{"compound": "wurtzite aluminium nitride", "system": "(Ga_{Al}–Ge_{Al}) defect complex, charge 0, spin 1/2, about Cs symmetry, nucleus: N with 3 Al at 1.86 to 1.89 Å and 1 Ge at 1.99 Å, 1.99 Å from the atom with the most spin", "method": "DD-PBE0 on HSE06 geometries", "remark": "this charge is never the stable one", "isotropic part of the nitrogen-14 hyperfine tensor [MHz]": 72.0, "axial part b of the ¹⁴N hyperfine interaction (A∥ = a_iso + 2b) [MHz]": 5.57, "¹⁴N quadrupole coupling constant e²qQ/h [MHz]": 1.42, "atomic spin population (Voronoi partitioning) [electrons]": 0.131}